Simulation summary

We ran r2SCAN with HSE06 band edges on a Fe interstitial defect (Fe$_{i}$) in ordered Ga$_{0.875}$Al$_{0.125}$As (space group F$\bar{4}$3m, No. 216) (an ordered alloy, with the pure elements as reservoirs) (remark: a lower state may be missing; not checked against measurements) and found that its defect formation energy at mid-gap is 2.33 eV and its stable charge state q at midgap E$_F$ is 1 e.
When the band of the Si-O stretch of OH bonded to Si (mixed with the bend of OH bonded to Si; motion of the slab's own bonds; 8 modes per cell) at the reacting site after the step O-MoOCl3* + H2O → O-MoOCl2(OH)* + HCl (earlier: MoOCl4 binds at O-H and loses Cl as HCl) on α-cristobalite SiO$_2$(101) with a single-silanol density of 4.9 nm⁻² (1.6 nm² cell) is calculated with PBEsol (remark: not checked against measurements; the product may have lower forms), the absolute IR intensity A per cell (E-field perpendicular to the surface) is 260 km/mol.
When the F-W pair (FO–WIn) in IGZO (InGaZnO$_4$) (space group P2/m, No. 10) (with its cations ordered, on the In site with 6 O neighbours at a mean 2.19 Å and the O site with 1 Ga + 3 In neighbours at a mean 2.15 Å, net spin 1 μB at charge +3 and 2 μB at charge +2) is calculated with DD-r2SCAN (remark: the pair isn't bound at some charges), the total mass-weighted distortion ΔQ (+3/+2) is 4.35 amu^½ Å and the maximum atomic displacement between charge states +3 and +2 is 0.41 Å.
When the gas-phase reaction Hf(OH)(OMe)3 → Hf(OMe)3 + OH is calculated with a collision-limit estimate on CCSD(T)//PBE0-D3(BJ) (remark: not checked against measurements), the log10 of the upper-bound first-order rate constant (s⁻¹) in the high-pressure limit at 200 °C is -42.1, the log10 of the upper-bound first-order rate constant (s⁻¹) in the high-pressure limit at 300 °C is -31.6 and the log10 of the upper-bound first-order rate constant (s⁻¹) in the high-pressure limit at 400 °C is -24.3.